Simulation summary

1. half-Heusler CuMgSn: r²SCAN density of states within about 0.4 eV of the Fermi energy 0.328 states/eV per atom
2. ordered Hf₀.₅Zr₀.₅Co₂ [#216], 1:1 superlattice: DFT-LDA density of states within about 0.4 eV of the Fermi energy 1.189 states/eV per atom
3. Al₂As₂GaSb₂Ti [#115], 2:2 superlattice: r²SCAN net spin moment 0.12 μB/atom
4. cubic zirconium mononitride: GGA-PBEsol unit-cell edge length a 4.544 Å, volumetric mass density 7.450 g/cm3, avg. NN distance r_NN 2.272 Å, Zr–neighbour distance averaged over the 6 closest atoms 2.272 Å [lab value: a = 4.577 Å (fcc), density 7.32 g/cm³ (cubic, 293 K)]
5. Al₄As₄BiIn₂P [#156], 2:2 superlattice: r²SCAN formation enthalpy -0.41 eV per atom
6. Ge₂S₅SbSc, 2D sheet: HSEsol calculated energy band gap 1.10 eV
7. MoSeTe, sheet, two layers, turned 180°, Te over Se: HSE calculated lowest direct band-gap energy E_dir 1.333 eV
8. BaSrMnWO6 [R-3m], 2 + 2 superlattice: GGA-PBEsol volumetric mass density 7.162 g/cm3, avg. NN distance r_NN 2.126 Å, unit-cell edge length a 5.686 Å, c-axis lattice parameter 27.81 Å, Ba–neighbour distance averaged over the 12 closest atoms 2.868 Å, Sr–neighbour distance averaged over the 12 closest atoms 2.817 Å